Computed values

BaMgAu (space group P4/nmm) / HSE06 hybrid DFT / stiffness matrix element C33: 11.05 GPa / stiffness matrix element C44: 11.77 GPa / ν<sub>VRH</sub>: 0.235 / v<sub>L</sub> (polycrystal): 2.180 km s⁻¹ / polycrystalline transverse sound velocity: 1.284 km s⁻¹ / Θ<sub>D</sub> (elastic): 133.2 K